Simulation summary

## HfTi3 (P4/mmm), +6.75% shear strain between [110] and [001]
PBEsol results
D(E) averaged from about 0.2 eV below to about 0.2 eV above EF: 1.761 states/eV per atom

## ordered Ta0.5Nb0.5N (P-6m2), +2% uniaxial strain along [0001], other dimensions held
PBE results
D(E) averaged from about 0.2 eV below to about 0.2 eV above EF: 0.054 states/eV per atom
E_strained − E_unstrained: 9.926 meV atom⁻¹
uniaxial tensile stress (negative in compression): 14.93 GPa

## WAs (I41md)
PBE results
D(E) averaged from about 0.2 eV below to about 0.2 eV above EF: 0.624 states/eV per atom
average vF: 4.115 10⁵ m/s
Hill-averaged shear modulus GH: 79.68 GPa
Hill Young's modulus EH: 211.3 GPa
elastic constant C11: 308.2 GPa
elastic constant C12: 176.5 GPa

## ordered CoNiGe0.5Si1.5 (Pm), +2.4% biaxial strain in the (001) plane, other dimensions held
PBE results
D(E) averaged from about 0.2 eV below to about 0.2 eV above EF: 0.399 states/eV per atom
E_strained − E_unstrained: 16.57 meV atom⁻¹
average of the two in-plane principal stresses (tension taken as positive): 8.584 GPa

## AgCu3InBi (P-6m2)
LDA results
D(E) averaged from about 0.2 eV below to about 0.2 eV above EF: 0.334 states/eV per atom

## Hf2NbNiSi4 (Pm)
LAK results
D(E) averaged from about 0.2 eV below to about 0.2 eV above EF: 0.439 states/eV per atom

## MnCoNi2 (F-43m)
AM05 results
D(E) averaged from about 0.2 eV below to about 0.2 eV above EF: 1.607 states/eV per atom
average vF: 1.368 10⁵ m/s
spin polarization near the Fermi level: -43.01 %
highest spin moment of any atom: 2.918 Bohr magnetons

## siderite (iron(II) carbonate) (R-3c), +1.6% biaxial strain in the (0001) plane
PBEsol results
D(E) averaged from about 0.2 eV below to about 0.2 eV above EF: 0.927 states/eV per atom
spin polarization near the Fermi level: -100 %
highest spin moment of any atom: 3.410 Bohr magnetons
E_strained − E_unstrained: 3.418 meV atom⁻¹
average of the two in-plane principal stresses (tension taken as positive): 3.814 GPa
experiment: unstrained FeCO3 (calcite type, R-3c): ordered moment = 5 μB (for Fe, neutron diffraction)